| Formula | Case | Theory | Remark | Thermodynamic threshold energy at 0 K [eV] |
|---|---|---|---|---|
| gas-phase dissociative electron attachment e⁻ + SnCl2(NMe2)2 → SnCl(NMe2)2⁻ + Cl | - | B2GP-PLYP-D3(BJ)//ωB97X-D3(BJ) | not checked against measurements | 0.92 |
| IrClBr2⁺ formation from gas-phase IrClBr3 (e⁻ + IrClBr3 → IrClBr2⁺ + Br + 2e⁻) | - | r2SCAN-D4//ωB97X-D3(BJ) | not checked against measurements; a ground state's spin is unsure | 10.96 |
| GeCl2⁺ formation from gas-phase GeHCl2 (e⁻ + GeHCl2 → GeCl2⁺ + H + 2e⁻) | - | ωB97M-V//ωB97X-D3(BJ) | not checked against measurements | 11.36 |
| the gas-phase dissociative ionization e⁻ + H2 → H⁺ + H + 2 e⁻ | parent molecule: hydrogen | ωB97M-V//ωB97X-D3(BJ) | - | 17.86 |